gas-phase dissociation SeMe(OSiMe3) → SeMe + OSiMe3 by r2SCAN-D4//ωB97X-D3(BJ) (remark: not checked against measurements) => bond cleavage energy at 0 K 2.62 eV
gas-phase dissociation CoCp(chd) → Co(chd) + Cp, chd: 1,3-cyclohexadiene by PBE0-D3(BJ)//ωB97X-D3(BJ) (remark: not checked against measurements; the double hybrid and the other functionals disagree; a ground state's spin is unsure) => bond cleavage energy at 0 K 4.00 eV
the gas-phase dissociation SeMe(NHtBu) → Se(NHtBu) + CH3 by B2GP-PLYP-D3(BJ)//ωB97X-D3(BJ) (remark: not checked against measurements) => bond cleavage energy at 0 K 2.17 eV
the gas-phase dissociation Pt(CO)2(PMe3) → Pt(CO)2 + PMe3 by PBE0-D3(BJ)//ωB97X-D3(BJ) (remark: not checked against measurements) => bond cleavage energy at 0 K 1.54 eV
ZrCl4(CO) → ZrCl3(CO) + Cl (gas phase) by CCSD(T)//ωB97X-D3(BJ) (remark: not checked against measurements) => bond cleavage energy at 0 K 4.61 eV
gas-phase dissociation RhH(chd) → RhH + chd, chd: 1,3-cyclohexadiene by CCSD(T)//ωB97X-D3(BJ) (remark: not checked against measurements; some of this molecule's thresholds have a large triples correction) => bond cleavage energy at 0 K 2.35 eV
the gas-phase dissociation V(NtBu)F3 → V(NtBu)F2 + F by B2GP-PLYP-D3(BJ)//ωB97X-D3(BJ) (remark: not checked against measurements; the double hybrid and the other functionals disagree; spin-contaminated) => bond cleavage energy at 0 K 6.20 eV
gas-phase Co(CF3)(CO)3 fragmentation yielding Co(CF3)(CO)2 and CO by B2GP-PLYP-D3(BJ)//ωB97X-D3(BJ) (remark: not checked against measurements; a ground state's spin is unsure) => bond cleavage energy at 0 K 1.86 eV
the gas-phase dissociation B(NH2)(NHtBu)2 → B(NH2)(NHtBu) + NHtBu by ωB97M-V//ωB97X-D3(BJ) (remark: not checked against measurements) => bond cleavage energy at 0 K 5.04 eV
gas-phase dissociation IrCp(vtms)(CO) → Ir(vtms)(CO) + Cp, vtms: vinyltrimethylsilane by B2GP-PLYP-D3(BJ)//ωB97X-D3(BJ) (remark: not checked against measurements) => bond cleavage energy at 0 K 4.33 eV
gas-phase dissociation Fe(allyl)2 → Fe(allyl) + allyl by CCSD(T)//ωB97X-D3(BJ) (remark: not checked against measurements; a large triples correction; a ground state's spin is unsure) => bond cleavage energy at 0 K 3.46 eV
isolated-molecule dissociation Sb(tBu)Cl2 → SbCl2 + tBu by B2GP-PLYP-D3(BJ)//ωB97X-D3(BJ) (remark: not checked against measurements) => bond cleavage energy at 0 K 2.27 eV